Calculated properties

crystal & case & method & remark & result \\
\hline
reaction Ru(Me-amd)2(CO)2* → Ru(Me-amd)2(CO)* + CO* on Ru/Si-terminated CsCl-type RuSi(110) & Me-amd: N,N'-dimethylacetamidinate & optB88-vdW//rev-vdW-DF2 & this method puts whole depositions too far uphill & reaction energy (each species adsorbed separately) -2.66 eV \\
dimer-reconstructed Si(100)-(2×1) surface with each dimer atom capped by one F & etch step (*Si)2(*SiF)Si• + ClF3(g) → (*Si)2(*SiF)SiF + ClF2(g) (the dangling bond taking F from ClF3), 1.18 nm² cell & rev-vdW-DF2//r2SCAN+rVV10 & not checked against measurements; its electronic state is in doubt; other bonds change too & reaction energy (from the separated reactants to the adsorbed products, before desorption) -5.43 eV \\
OH-terminated amorphous SiO2 (4.1 OH nm⁻²) & reaction BuPO3H2 → O2P(OH)Bu* + H* (by O-H scission, opening one of the surface's Si-O bonds; BuPO3H2 = butylphosphonic acid), 1.45 nm² cell & r2SCAN+rVV10 & not checked against measurements; one patch of a glass that a learned potential made; the slab has a lower form & reaction energy (from the separated reactants to the adsorbed products, with the surface annealed) -1.45 eV \\
decomposition CH3C(CH)CH3* → CH3C(C)CH3* + H* over Al-terminated γ-TiAl(110) & - & RPBE//rev-vdW-DF2 & not checked against measurements & reaction energy (each species adsorbed separately) -0.38 eV \\
elementary step SiHOCH3* + * → CH3O* + SiH* on Si-terminated NbSi2(10-12) & - & rev-vdW-DF2 & not checked against measurements; the surface itself rearranges & reaction energy (each species adsorbed separately) -0.46 eV \\
cyclo[CCCH2CH2CCCHCH](ads) → CCH2CH2CCCHCHC(ads) on Ru(0001) & - & RPBE//rev-vdW-DF2 & not checked against measurements & reaction energy (each species adsorbed separately) -0.87 eV \\
clean (111) surface of copper & reaction Ru(EtCp)2 → C14H17Ru* + H* (by C-H scission; Ru(EtCp)2 = bis(ethylcyclopentadienyl)ruthenium) at a full inhibitor layer of hexanethiol (bound by HexSH → C6H13S* + ½ H2; 6.1 per nm²), less one molecule per cell,, 1.48 nm² cell & r2SCAN+rVV10 & not checked against measurements; the inhibitors move aside, over an unknown barrier & reaction energy (from the separated reactants to the adsorbed products) 1.90 eV \\
amorphous Si2N2O with 1.7 NH2, 3.4 OH and 3.4 NH per nm² & reaction O-H* + GeCl4 → O-GeCl3* + HCl, 1.18 nm² cell & r2SCAN+rVV10 & not checked against measurements; its edge-sharing tetrahedra may be unusually reactive; one patch of a glass that a learned potential made; the slab has a lower form & reaction energy (from the separated reactants to the separated products) -0.11 eV \\